## tetragonal CoNiBe3 in I4mm, element: Ni
r2SCAN, harmonic results
one-dimensional root-mean-square displacement of nickel at 298 K from r2SCAN: 0.06 Å

## orthorhombic LuNiSi3 in Cmmm, element: Ni
r2SCAN, harmonic results
one-dimensional root-mean-square displacement of nickel at 298 K from r2SCAN: 0.065 Å